DFT results

[r2SCAN] Re2WV2 (#107), non-spin-polarized: E_f = -0.32 eV atom⁻¹
[r2SCAN+U] VRbF3 (#227): maximum on-site magnetic moment = 2.30 μ_B, magnetic polarization J = 0.42 T, FM stabilisation energy against the most favourable competing order = 1 meV per magnetic atom